DFT results

- InGaZnO4 quenched into the amorphous state at 270 K ps⁻¹, O atom (bonded to 1 In and 2 Ga; 2.77 Å from the defect) at an O vacancy holding one H (charge -1; as H on metal; the missing O was bonded to 1 In, 1 Ga and 2 Zn; nearest metals Zn at 1.8 Å, In at 2.0 Å, Ga at 2.2 Å, Zn at 2.3 Å and In at 3.4 Å): LAK on r2SCAN geometries (remark: such values missed their lab check; a learned potential made the glass; it may ionize in a larger cell; metals trap two of the electrons, and in HSE06 such forms are almost never as stable as charge +1; includes a lasting rearrangement of the glass) NQCC C_Q for ¹⁷O 5.16 MHz